First-principles data

| formula | symmetry | functional | energy of formation [eV/atom] |
|---|---|---|---|
| V4CrFe | C2/m | r²SCAN | -0.06 |